{"compound": "EI fragmentation CH2FCHF2 + e⁻ → [CH2F]⁺ + CHF2 + 2e⁻ (gas phase)", "system": "parent molecule: 1,1,2-trifluoroethane", "method": "CCSD(T)//ωB97X-D3(BJ)", "thermodynamic threshold (T = 0 K) [eV]": 13.00}
{"compound": "the gas-phase ion-pair formation e⁻ + Zr(OMe)4(OH2) → Zr(OMe)3(OH2)⁺ + OCH3⁻ + e⁻", "method": "B2GP-PLYP-D3(BJ)//ωB97X-D3(BJ)", "remark": "not checked against measurements", "thermodynamic threshold (T = 0 K) [eV]": 7.87}
{"compound": "gas-phase dissociative ionization e⁻ + BMe(OiPr) → B(OiPr)⁺ + CH3 + 2 e⁻", "method": "r2SCAN-D4//ωB97X-D3(BJ)", "remark": "not checked against measurements", "thermodynamic threshold (T = 0 K) [eV]": 10.78}
{"compound": "gas-phase ion-pair formation e⁻ + SnCl(OMe) → Sn(OMe)⁺ + Cl⁻ + e⁻", "method": "PBE0-D3(BJ)//ωB97X-D3(BJ)", "remark": "not checked against measurements", "thermodynamic threshold (T = 0 K) [eV]": 7.10}